1. Sc4PS4 [I4/m]: LDA (remark: doubtful: it includes the strain energy of another functional's geometry) formation energy -2.01 eV per atom
2. Bi2Ba2O2Te3 [C2/m]: SevenNet-0 (machine-learned potential) formation energy -1.39 eV per atom
3. NbGa [I41/amd]: SOGGA (remark: doubtful: it includes the strain energy of another functional's geometry) formation energy -0.38 eV per atom
4. Hf3SiN [Cmcm]: PBEsol formation energy -1.25 eV per atom
5. Y2LaB6 [R-3m]: AM05 formation energy -0.44 eV per atom
6. Al2HfSc4 [R-3m]: r2SCAN formation energy -0.26 eV per atom
7. Zn2Ca3Sr4 [C2/m]: PBEsol formation energy -0.05 eV per atom
8. ordered AlP0.6As0.4 [C2]: PET-MAD-S 1.6 (machine-learned potential) formation energy -0.68 eV per atom